First-principles data

Q: What does r2SCAN meta-GGA give for triclinic Ba3Ni6V2O24As4 (P1, triclinic)?
A: The cell volume per atom is 12.8 Å^3/atom.

Q: What does r²SCAN+rVV10 give for triclinic CaAs2P (P-1, triclinic)?
A: The cell volume per atom is 22.0 Å^3/atom.

Q: What does HSE06 hybrid DFT give for CdZnSi2P4 (I-4)?
A: The cell volume per atom is 20.1 Å^3/atom.

Q: What does r2SCAN meta-GGA give for monoclinic SrBa5O6 (C2/m, monoclinic)?
A: The cell volume per atom is 20.6 Å^3/atom.